N12-SX gives magnesium germanium phosphide (Fdd2) an optical transition energy (median) of 5.346 eV. r2SCAN gives Sb4SiSe8 (F-43m) an optical transition energy (median) of 3.328 eV.